Cu (space group No. 225), calcium impurity atoms dissolved by optB86b-vdW on r²SCAN geometries (remark: the same calculation in r2SCAN missed its lab check on differences between solutes) -> activation energy for vacancy-mediated diffusion at equilibrium, referenced to the most stable site 1.31 eV
Al (space group No. 225), lanthanum impurity atoms dissolved by optB86b-vdW on r²SCAN geometries (remark: the same calculation in r2SCAN missed its lab check on differences between solutes) -> activation energy for vacancy-mediated diffusion at equilibrium, referenced to the most stable site 0.50 eV